First-principles data

## α-In2Se3-type In2SeTe2 QL, atomic order Te-In-Se-In-Te (bottom first), in a form with sixfold metals and the middle anion centred (AbCaB), on its own relaxed lattice
r²SCAN+rVV10 results
remark: not checked against measurements
energy relative to the polar form: 275.89 meV per 5-atom cell